Calculated properties

Task: estimate the r²SCAN+rVV10 result for the (10-17) surface of rhombohedral Sc2GeSe (R-3m).
Answer: work function 4.34 eV

Task: estimate the r2SCAN meta-GGA result for the (210) surface of tetragonal Zr5Ge4 (P4_12_12).
Answer: work function 3.80 eV

Task: estimate the r2SCAN meta-GGA result for the (10-14) surface of Hf2AuAl3 (R-3m).
Answer: work function 4.32 eV

Task: estimate the DFT (PBEsol) result for the (001) surface of orthorhombic Y6GaS4 (Cmcm).
Answer: work function 3.36 eV

Q: What does r²SCAN+rVV10 give for the (103) surface of tetragonal Hf2Ag (I4/mcm)?
A: The work function is 3.73 eV.

Q: What does r²SCAN+rVV10 give for the (100) surface of orthorhombic TaNiB2 (Pnma) (spin-unpolarized)?
A: The work function is 4.41 eV.

Task: estimate the r2SCAN meta-GGA result for the (211) surface of tetragonal V5Ge3 (I4/mcm).
Answer: work function 4.51 eV

Q: What does r2SCAN meta-GGA give for the (012) surface of orthorhombic La4Ge7 (C222_1)?
A: The work function is 3.65 eV.

Q: What does r2SCAN meta-GGA give for the (11-20) surface of VGe2 (P6222)?
A: The work function is 4.19 eV.

Q: What does DFT (PBEsol) give for the (11-2) surface of monoclinic ordered Hf0.5Ti2.5C2 (C2/m)?
A: The work function is 3.87 eV.

Q: What does r2SCAN meta-GGA give for the (0001) surface of telluronevskite (Bi3TeSe2) (P-3m1)?
A: The work function is 4.45 eV.

Task: estimate the r²SCAN+rVV10 result for the (201) surface of Ge5Se7 (C2/m).
Answer: work function 5.14 eV